Simulation summary

compound	space group	system	functional	remark	net magnetization [μB/atom]	observed
Co$_2$Pt$_2$SiGe	P-6m2	-	r2SCAN meta-GGA	-	0.5	-
CoNi$_2$O$_4$ spinel	Fd-3m	-	DFT (PBEsol)	doubtful	0.1	-
LaSbFe$_2$O$_6$	R3	-	rSCAN	-	0.7	-
ZnCdNi$_4$O$_8$	F-43m	cell parameters taken from ZnCdRh$_4$O$_8$	DFT (PBEsol)	-	0.3	-
Co$_5$Ge$_2$Si$_3$	P4/mmm	+1% (001) biaxial strain	DFT-LDA	-	0.2	-
YCo5	P6/mmm	-1.5% biaxial strain in the (0001) plane	RPBE	-	1.2	unstrained YCo5 (CaCu5 type, P6/mmm): saturation moment per atom = 1.37 μB (1.4 K)
CdMnS$_2$	P3m1	cell parameters taken from CdMnSe$_2$	r2SCAN+rVV10	-	1.2	-
Fe$_3$Cu$_5$	P4mm	-	DFT (PBEsol)	-	0.9	-
MnFePt$_2$	I-4m2	ε = -1.5% along [001], all other strain components zero	DFT (PBE)	-	0.1	-
LiNbO3-type InFeO$_3$	-	-	DFT-LDA	not the ground state	1.0	-
bcc Fe	-	-	r2SCAN meta-GGA	-	2.6	saturation moment per atom = 2.22 μB (bulk)
WVS4	P-6m2	-3% biaxial strain in the (0001) plane	SCAN	-	0.2	-
SrMnPt	Imma	-	DFT (PBEsol)	not the ground state	1.2	-
BaSrMn$_2$O$_6$	P-6m2	+2.4% uniaxial deformation along [1-100]	PBE0	not the ground state	0.6	-
BaSr2VO5	I4/mcm	-	PBE+U	-	0.0	-
CoFeTiO$_5$	Cm	-	r2SCAN meta-GGA	-	0.0	-